Computed values

According to SevenNet-l3i5 (machine-learned potential), orthorhombic MoRu2Al6 (Fmmm) (+1% (001) biaxial strain) has a strain energy of 1.651 meV per atom and an average in-plane stress (tensile positive) of 1.852 GPa.
At the PET-OMat-S+D3(BJ) (machine-learned potential) level, inverse perovskite Sr3GeO (Pnma) (uniaxially strained by +1.2% along [010]) shows a strain energy of 0.818 meV per atom and a uniaxial stress (tension positive) of 0.855 GPa.
According to MACE-MPA-0 (machine-learned potential), trigonal CsGeO6Cl (P312) (under uniaxial strain of +1.6% in the [11-20] direction, other dimensions fixed) has a strain energy of -5.776 meV per atom and a uniaxial stress (tension positive) of -2.109 GPa.
According to GGA-PBEsol, BeO (P42/mnm) (-1% biaxial strain in the (001) plane) has a strain energy of 2.004 meV per atom and an average in-plane stress (tensile positive) of -4.117 GPa.
According to PET-MAD-S 1.6 (machine-learned potential), Y2Ru3Cu (R-3m) (+2.4% biaxial strain in the (0001) plane) has a strain energy of 15.52 meV per atom and an average in-plane stress (tensile positive) of 5.730 GPa.
At the SevenNet-0 (machine-learned potential) level, tetragonal ZrSnSi2O8 (I-4) (-3% (001) biaxial strain) shows a strain energy of 23.07 meV per atom and an average in-plane stress (tensile positive) of -12.20 GPa.
According to EAM (force field), monoclinic FeCoPdNi (P2/m) (+1% biaxial strain in (001), no Poisson relaxation) has a strain energy of 2.738 meV per atom and an average in-plane stress (tensile positive) of 3.473 GPa.
At the r2SCAN+rVV10 level, trigonal W2TiMoS8 (P3m1) (+1.6% (0001) biaxial strain) shows a strain energy of 7.735 meV per atom and an average in-plane stress (tensile positive) of 4.286 GPa.